Crystal	System	Method	Remark	Common logarithm of the reaction probability per surface collision from the gas phase at 300 °C, layer blocking not included
the reaction Ru(PF3)5* → Ru(PF3)4* + PF3* on Ru(0001) precovered with 3.8 N per nm²	1.59 nm² cell	harmonic transition-state theory on RPBE//rev-vdW-DF2	the barrier may be too high, as the path starts above the reactants' lowest state; further bonds break past the saddle	-32.9